Calculated properties

We ran DFT-PBEsol on LaScO3 in P3m1 (remark: doubtful: it includes the strain energy of another functional's geometry) and found that its enthalpy of formation is -3.38 eV atom⁻¹.

When Co2PF in #166 (6 GPa) is calculated with MS2, the calculated energy band gap is 0.00 eV.